Pt2PdY (100) surface in P4/mmm, outermost layer a half-occupied layer of PdPt, subsurface YPt / r2SCAN / tensile surface stress averaged over directions 0.6 N/m
Ru2CuO6 (001) surface in P4_2/mnm, outermost layer RuO2, subsurface CuO2 / r2SCAN / tensile surface stress averaged over directions 1.3 N/m
CoZr2H5 (211) surface in P4/ncc, outermost layer H, subsurface H and H / r2SCAN / tensile surface stress averaged over directions 2.2 N/m
Ca3Ni2O7 in Cmc21, (100) surface, ending in O over Ca / r2SCAN / tensile surface stress averaged over directions 1.6 N/m